DFT results

| compound | system | method | remark | isotropic hyperfine coupling a_iso of gallium-69 [MHz] | gallium-69 principal hyperfine value of least magnitude [MHz] | principal value of A(⁶⁹Ga) with the second-largest magnitude [MHz] | largest-magnitude principal value of the ⁶⁹Ga hyperfine tensor [MHz] |
|---|---|---|---|---|---|---|---|
| amorphous Ga-Zn-O with Ga:Zn = 5:1 | Ga atom (neighbours O at 1.81, 1.82 and 1.87 Å; nearest metal Ga at 2.80 Å; 1.83 Å from the defect) with the most spin in its sphere at an O vacancy with one H 2.5 Å away (charge 0; as H on metal; the missing O was bonded to 2 Ga and 1 Zn; the metals nearest to the vacant site are Ga at 1.7 Å, Ga at 1.8 Å, Zn at 2.4 Å, Ga at 2.9 Å and Ga at 3.1 Å) | LAK on r2SCAN geometries | not checked against measurements; a learned potential made the glass; the isotropic part lacks core polarization; this form is never the stable one in HSE06 | 1144 | 1069 | 1070 | 1292 |
| amorphous Ga-Zn oxide (Ga:Zn = 1:2) | Ga atom (neighbours O at 1.82, 1.82 and 1.88 Å; H at 1.58 Å; nearest metal Zn at 3.07 Å; 1.58 Å from the defect) at an O vacancy holding one H (charge 0; as H on metal; the missing O was bonded to 2 Ga and 1 Zn; nearest metals Ga at 1.7 Å, Ga at 2.0 Å, Zn at 2.1 Å, Zn at 2.5 Å and Zn at 3.4 Å) | LAK on r2SCAN geometries | not checked against measurements; a learned potential made the glass; the isotropic part lacks core polarization; this form is never the stable one in HSE06 | 294 | 278 | 279 | 324 |
| amorphous In-Ga-Zn-O (In:Ga:Zn = 1:1:4) | Ga atom (neighbours O at 1.82, 1.84 and 1.88 Å; nearest metal Zn at 2.64 Å; 2.6 Å from the defect) with the most spin in its sphere at an O vacancy holding one H (charge 0; as H on metal; the missing O was bonded to 2 Ga and 2 Zn; nearest metals Ga at 1.8 Å, Zn at 1.8 Å, Zn at 2.5 Å, Ga at 2.6 Å and Zn at 3.3 Å) | r²SCAN | not checked against measurements; a learned potential made the glass; it may ionize in a larger cell; this method's Ga and In couplings were 30 to 70% too small in two measured radicals; the isotropic part lacks core polarization; this form is never the stable one in HSE06 | 1424 | 1360 | 1364 | 1549 |
| amorphous In-Ga oxide (In:Ga = 1:2) | Ga atom (neighbours O at 1.81, 1.84, 1.86 and 1.87 Å; nearest metal Ga at 2.93 Å; 7.22 Å from the defect) at an O vacancy holding one H (charge 0; as H on metal; the missing O was bonded to 4 Ga; nearest metals Ga at 1.7 Å, Ga at 2.0 Å, Ga at 2.1 Å, Ga at 2.1 Å and Ga at 3.3 Å) | r²SCAN | not checked against measurements; a learned potential made the glass; this method's Ga and In couplings were 30 to 70% too small in two measured radicals; the isotropic part lacks core polarization; this form is never the stable one in HSE06 | 55.2 | 52.4 | 52.6 | 60.4 |